We ran DD-PBE0 on HSE06 geometries on substitutional S on the N site neighboring substitutional Ge on the Al site in wurtzite AlN (charge -1, spin 1/2, about Cs symmetry, nucleus: Al with 4 N at 1.89 to 1.92 Å and 1 Ge at 2.58 Å, 2.58 Å from the atom with the most spin, mean of 2 alike) and found that its ²⁷Al quadrupolar coupling constant is 1.73 MHz and its net unpaired spin inside the atomic Voronoi polyhedron is 0.062 electrons. We ran PBEsol on HSE06 geometries on substitutional Hf on the Al site neighboring substitutional Ca on the Al site in α-Al2O3 (space group R-3c) (charge +2, spin 1, about C1 symmetry, nucleus: Al with 6 O at 1.79 to 2.16 Å, 5.86 Å from the atom with the most spin) and found that its ²⁷Al quadrupolar coupling constant is -7.09 MHz and its net unpaired spin inside the atomic Voronoi polyhedron is -0.002 electrons.